DFT results

Calculations on InGaSSe (Cm) with PBEsol+D3(BJ) yield a theoretical minimum direct band gap of 0.681 eV.
Calculations on a (010) slab of hafnium cobalt nickel silicide (HfCoNiSi2) (C2/m) (5.5 Å thick layer) with r2SCAN yield a surface energy of 2.57 J/m².
With PBE, we obtain for Zn3STe2 (Cm) a formation enthalpy of -0.53 eV/atom.
Calculations on Cl substituting for C (next to 3 Hf and 3 W) in Hf2W2C3 (R-3m) (1 in 12) with r2SCAN+SOC (remark: doubtful: it includes the strain energy of another functional's geometry) yield a substitution energy of 2.93 eV.
With PBE, we obtain for a neutral S antisite on the Se site (S_Se) in CuAlSSe (Cm) ((11-20) biaxial strain ε = -2.25% (indexed on the ordered crystal's axes), 36 atoms per cell, elemental reference states) a defect formation energy of -0.27 eV.
With PBE, we obtain for the (100) surface of β-GaAlO3 (C2/m) (17.7 Å film) an ionization potential (IP) of 6.83 eV.
With HSE06, we obtain for a (110) slab of SnGeSi (C2/m) (7.9 Å layer with hydrogen surface passivation) a theoretical band-gap energy of 2.27 eV.
With PBEsol, we obtain for Rb2SiF6 (Fm-3m) (remark: doubtful: it includes the strain energy of another functional's geometry) a formation enthalpy of -3.16 eV/atom. Experimentally, Rb2SiF6 (Fm-3m) has a formation enthalpy of -678.4 kcal/mol (298 K).